Computed values

At the HSE06 hybrid DFT level, a Gd dopant on a Ca site (Gd(Ca)) in SnCaO3 (space group R-3, No. 148) (25% Gd) (remark: doubtful) shows a total spin magnetic moment of the cell of 7 Bohr magnetons and a highest spin moment of any atom of 6.926 Bohr magnetons.

At the r2SCAN meta-GGA level, Ni substituting for Si in tetragonal SiS2 (space group I-42d) (1 in 8) shows a total spin magnetic moment of the cell of 2 Bohr magnetons and a highest spin moment of any atom of 0.967 Bohr magnetons.

At the r²SCAN+rVV10 level, a Pb dopant on an In site (Pb(In)) in a sheet of InSbSe3 (25% Pb) (remark: doubtful: the moment doesn't fit the electron count, so bands are partly filled on this k-mesh) shows a total spin magnetic moment of the cell of 0.778 Bohr magnetons and a highest spin moment of any atom of 0.094 Bohr magnetons.

At the r2SCAN meta-GGA level, Ni substituting for Co in Co3CuS8 (space group R-3) (1 in 6) (remark: doubtful) shows a total spin magnetic moment of the cell of 5.001 Bohr magnetons.

According to DFT-LDA, a Fe dopant on a Sn site (Fe(Sn)) (7-fold site) in Sn7Ru3 (space group Im-3m, No. 229) (1 in 28) (remark: doubtful: the moment doesn't fit the electron count, so bands are partly filled on this k-mesh) has a total spin magnetic moment of the cell of 3.739 Bohr magnetons and a highest spin moment of any atom of 3.032 Bohr magnetons.

At the DFT (PBEsol) level, a Mo dopant on a Sn site (Mo(Sn)) in SnSr2O4 (space group P4_2/ncm, No. 138) (1 in 4) shows a total spin magnetic moment of the cell of 2 Bohr magnetons.

According to vdW-DF-cx, Se substituting for V in LuVO4 (space group C2/c) (1 in 4) has a total spin magnetic moment of the cell of 0.999 Bohr magnetons and a highest spin moment of any atom of 0.221 Bohr magnetons.

According to r2SCAN meta-GGA, Br substituting for O (site 4 of 5) in La2SiO5 (space group P21/c) (1 in 40) has a total spin magnetic moment of the cell of 1 Bohr magnetons and a highest spin moment of any atom of 0.198 Bohr magnetons.

At the r2SCAN meta-GGA level, a Se dopant on a N site (Se(N)) in WYN3 (space group R3c, No. 161) (1 in 24) shows a total spin magnetic moment of the cell of 1 Bohr magnetons and a highest spin moment of any atom of 0.185 Bohr magnetons.

According to DFT (PBEsol), a Zr dopant on a Ti site (Zr(Ti)) (next to 12 Co, 2 Ta and 2 Ti) in Co8TaTi3 (space group P-4m2, No. 115) (1 in 6) (remark: doubtful) has a total spin magnetic moment of the cell of 1.657 Bohr magnetons.

At the r²SCAN+rVV10 level, a neutral O vacancy (site 2 of 2) in VIn2AlO6 (space group R3) (40-atom cell) shows a total spin magnetic moment of the cell of 8 Bohr magnetons and a highest spin moment of any atom of 1.642 Bohr magnetons.

According to DFT (PBEsol), the neutral O interstitial (O(i)) in WUB4 (space group Cmmm, No. 65) (24-atom cell) (remark: doubtful) has a total spin magnetic moment of the cell of 0.000 Bohr magnetons and a highest spin moment of any atom of 0.000 Bohr magnetons.

At the EV93 level, a neutral O vacancy (Vac(O)) (4-fold site) in V2MnBaLi2O8 (space group P-3, No. 147) (42-atom cell) shows a total spin magnetic moment of the cell of 15 Bohr magnetons and a highest spin moment of any atom of 4.403 Bohr magnetons.

At the r2SCAN meta-GGA level, a Nb dopant on a Si site (Nb(Si)) in wadsleyite (Mg2SiO4) (1 in 4) shows a total spin magnetic moment of the cell of 0.999 Bohr magnetons.

At the optB86b-vdW level, a Ba dopant on an Y site (Ba(Y)) in orthorhombic AlYO3 (1 in 8) shows a total spin magnetic moment of the cell of 0.973 Bohr magnetons and a highest spin moment of any atom of 0.145 Bohr magnetons.

According to DFT-LDA, a S dopant on an I site (S(I)) (site 2 of 2) in GaNa2I3 (space group Immm, No. 71) (1 in 27) (remark: doubtful: the moment doesn't fit the electron count, so bands are partly filled on this k-mesh) has a total spin magnetic moment of the cell of 0.673 Bohr magnetons and a highest spin moment of any atom of 0.100 Bohr magnetons.

At the r2SCAN meta-GGA level, a Se dopant on a Br site (Se(Br)) in InSb2O4Br (space group P4/mmm, No. 123) (1 in 4) (remark: doubtful: the moment doesn't fit the electron count, so bands are partly filled on this k-mesh) shows a total spin magnetic moment of the cell of 0.850 Bohr magnetons and a highest spin moment of any atom of 0.459 Bohr magnetons.

According to HSE06 hybrid DFT, a K dopant on a Ba site (K(Ba)) (site 2 of 2) in Ru3TiBa4O12 (space group R-3m, No. 166) (1 in 8) has a total spin magnetic moment of the cell of 9 Bohr magnetons and a highest spin moment of any atom of 1.574 Bohr magnetons.

According to mBEEF, a neutral Ga vacancy (V(Ga)) (site 1 of 2) in AlGa2N3 (space group Cc, No. 9) (36-atom cell) has a total spin magnetic moment of the cell of 3 Bohr magnetons and a highest spin moment of any atom of 0.511 Bohr magnetons.

According to HLE16, the neutral Li interstitial (Li(i)) in GaRuF6 (space group R-3, No. 148) (32-atom cell) has a total spin magnetic moment of the cell of 2.999 Bohr magnetons and a highest spin moment of any atom of 0.716 Bohr magnetons.

At the TASK level, a neutral Al vacancy (V(Al)) (site 3 of 4) in ordered Ga0.125Al0.875N (space group Fmm2, No. 42) (48-atom cell) (remark: doubtful: the moment doesn't fit the electron count, so bands are partly filled on this k-mesh) shows a total spin magnetic moment of the cell of 0.842 Bohr magnetons and a highest spin moment of any atom of 0.147 Bohr magnetons.

According to DFT (PBEsol), a neutral Mo vacancy (V(Mo)) in Mo2FeCsO8 (space group P-3m1, No. 164) (36-atom cell) (remark: not the ground state; doubtful) has a total spin magnetic moment of the cell of 15 Bohr magnetons.

At the DFT (PBEsol) level, Hf substituting for Mo in wolframite-type NiMoO4 (space group P2/c) (1 in 4) (remark: not the ground state) shows a total spin magnetic moment of the cell of 6 Bohr magnetons and a highest spin moment of any atom of 1.289 Bohr magnetons.

According to DFT (PBEsol), a neutral Ti vacancy (V(Ti)) in TiBaLi2O4 (space group I-42m, No. 121) (32-atom cell) has a total spin magnetic moment of the cell of 4 Bohr magnetons and a highest spin moment of any atom of 0.664 Bohr magnetons.